Calculated properties

Calculations on Hf0.5Zr0.5O2:Ga,Sc (P21/c monoclinic), Ga on 6.25% and Sc on 6.25% of cation sites, compensating vacancies on 3.12% of O sites (unstressed, disorder represented by a single Hf14Zr14Ga2Sc2O62 quasirandom cell) with r2SCAN+rVV10 yield an ECN(Sc) of 5.7, an average bond length of Sc of 2.101 angstrom, an ECN(O) of 3.4 and an average bond length of O of 2.115 angstrom.
With r2SCAN on HSE06 geometries, we obtain for a pair made of a N interstitial and a N interstitial in 4H-silicon carbide (P63mc) (4H polytype, q = -1, S = 1/2, ~C1) (remark: this charge is never the stable one) a N↑ − N↓ summed over all C atoms of 0.39 electrons, a N↑ − N↓ summed over all N atoms of 0.43 electrons and a N↑ − N↓ summed over all Si atoms of 0.18 electrons.
Calculations on the etch step (*Si)Si(OH)3 + H2O2(g) → *Si(OH) + Si(OH)4(g) (H2O2 breaking the last Si-Si back bond; once the site has reacted with 2 H2O) on dimer-reconstructed Si(100)-(2×1) surface with each dimer atom capped by one H (in-plane supercell area: 1.18 nm2) with transition-state theory on r2SCAN+rVV10 (remark: this method missed its lab check on barriers; a lower path may exist) yield a log10 of the rate per empty site in s⁻¹ for gas-phase reactant at 1 Torr crossing the barrier at 25 °C of -4.2, a log10 of the rate per empty site in s⁻¹ for gas-phase reactant at 1 Torr crossing the barrier at 250 °C of -2.0, a log10 of the rate per empty site in s⁻¹ for gas-phase reactant at 1 Torr crossing the barrier at 600 °C of -0.7, a log10 k_ads→TS (s⁻¹) at 25 °C, adsorbed state as reactant of -1.0, a log10 k_ads→TS (s⁻¹) at 250 °C, adsorbed state as reactant of 4.4 and a log10 k_ads→TS (s⁻¹) at 600 °C, adsorbed state as reactant of 7.4.
With HSE06, we obtain for Zn replacing Sc in ordered Sc0.125Al0.875N (Cm) (ordered alloy) a shortest Zn–N separation, defect charge 0 of 1.96 angstrom and a zinc displacement from the lattice site in the 0 charge state of 0.06 angstrom.
Calculations on OsGe2 (C2/m) (r2SCAN structure, axes b < c < a) with r2SCAN+SOC (remark: its Fermi surface is small, so slight doping could change this greatly; it has a gap, or nearly one, in some functional, so may be no metal) yield a ρ0λ from the directionally averaged conductivity in the constant-mean-free-path approximation of 256 ×10⁻¹⁶ Ω m².
Calculations on TaCl5 adsorbate on a hydroxylated monoclinic HfO2(-111) surface with terminal and bridging OH coverages of 2.3 and 2.3 per nm², respectively (molecular adsorption, coverage 0.76 nm⁻²) with r2SCAN+rVV10 (remark: a bond of the surface opens) yield a net Bader charge of the adsorbate of -0.28 e and an adsorption-induced vacuum level shift of 0.62 eV.
Calculations on gaseous InCl3(NH3) (name: amminetrichloroindium) with r2SCAN-D4//ωB97X-D3(BJ) (remark: not checked against measurements) yield an ionization energy without geometry relaxation of 10.34 eV, an adiabatic ionisation energy of 9.91 eV, an E(neutral) − E(anion) with both at the neutral equilibrium geometry of 0.52 eV, an adiabatic EA of 1.60 eV and a vertical photodetachment energy of the anion of 2.74 eV.
Calculations on an O atom (bonded to 1 Ga and 3 Zn; 3.12 Å from the defect) at an O vacancy holding one H (charge -1; as H on metal; the missing O was bonded to 1 In, 1 Ga and 1 Zn; nearest metals Ga at 2.0 Å, In at 2.1 Å, Zn at 2.4 Å, In at 3.2 Å and Zn at 3.5 Å) in amorphous In-Ga-Zn-O (In:Ga:Zn = 1:1:4) with HSE06 on r2SCAN geometries (remark: such values missed their lab check; a learned potential made the glass; it may ionize in a larger cell; metals trap two of the electrons, and in HSE06 such forms are almost never as stable as charge +1) yield a nuclear quadrupole coupling constant C_Q of ¹⁷O of -2.66 MHz.
Calculations on P on N's site in wurtzite AlN (P63mc) (in its lowest form at each charge) with HSE06 (remark: not checked against measurements) yield a minimum principal component of the elastic dipole tensor, charge state +1, Fermi level at the valence band maximum (positive for expansion) of 18.5 eV, a P2 (principal elastic dipole components ordered P1 ≤ P2 ≤ P3, positive = expansive), q = +1, EF = E_VBM of 19.0 eV and a largest principal elastic dipole component, q = +1, Fermi level referenced to and set at the VBM (positive sign for lattice dilation) of 19.0 eV.
With r2SCAN with half a core hole, we obtain for an O atom (neighbours Zn at 1.94 Å (which has 4 O), In at 2.16 Å (6 O), In at 2.17 Å (6 O), In at 2.23 Å (6 O)) in amorphous In-Ga-Zn-O (In:Ga:Zn = 5:1:3) (quenched structure 4, no defects, broadening of 1 eV, energy axis shifted so the ZnO peak matches experiment) (remark: not checked against measurements; a learned potential made the glass) an oxygen K-edge photoabsorption cross section at peak 1 of 3 of 1.27 Mb, an oxygen K-edge photoabsorption cross section at peak 2 of 3 of 1.32 Mb and an O K-edge XANES intensity at the top of peak 3 of 3 (as a cross section) of 0.30 Mb.
With r2SCAN+rVV10, we obtain for a 2-atom Ru cluster on β-Si3N4(10-10) with 4.5 NH2 and 4.5 NH per nm² (unreacted on the surface) (remark: this method missed its lab check; may include a change of the surface itself; a lower flat form between the capping groups may have been missed) an energy of the heaped or upright form less the flat-lying form of -0.01 eV.
Calculations on the reaction BC* → B* + C* on Si-terminated IrSi(011) (axes b < a < c) with harmonic transition-state theory on RPBE//rev-vdW-DF2 yield a base-10 logarithm of the per-site reverse rate constant in s⁻¹ at 300 °C and unit coverages of 6.8.
Calculations on the gas-phase dissociative electron attachment e⁻ + SiH2ClI → SiHClI + H⁻ with ωB97M-V//ωB97X-D3(BJ) (remark: not checked against measurements) yield a thermodynamic energy threshold E_thr at 0 K of 3.04 eV.
With RPBE//r2SCAN+rVV10, we obtain for the reaction InCl3(py)* + 3 H* (on O) → In vacancy holding 3 H + InCl3(py)(g) (py = pyridine) at a top In atom (originally bonded to 5 O) on bare bixbyite In2O3(111) (1.78 nm² cell) (remark: not checked against measurements; a state may be metastable; the last uptake includes an O atom's return to its site) an E_des(etch product) of 0.48 eV.
With optB88-vdW//rev-vdW-DF2, we obtain for Al(N(CH3)2)2F* → Al(N(CH3)2)2* + F* on the Al-terminated Al3Ta(110) surface (remark: the same calculation in rev-vdW-DF2 missed its lab check; the top lies below the separated reactants or products) an ETS − EIS, with the adsorbed reactant as initial state of 0.80 eV and an ETS relative to the gas-phase reactant of -2.31 eV.
With PBE0-D3(BJ)//ωB97X-D3(BJ), we obtain for the gas-phase dissociative electron attachment e⁻ + W(CO)4(N2) → W(CO)4⁻ + N2 (remark: not checked against measurements) a thermodynamic energy threshold E_thr at 0 K of -0.93 eV.